Crystal & Space group & System & Theory & min. optical phonon freq. at Γ (imag. as negative) [cm-1] \\
\hline
orthorhombic iron monoboride (FeB) & Cmcm & ε$_{biax}$ = +2.4% in the (001) plane & r²SCAN & 229.5 \\
rhombohedral thorium nitride fluoride (ThNF) & R-3m & ε$_{biax}$ = +0.75% in the (0001) plane & HSE & 99.59 \\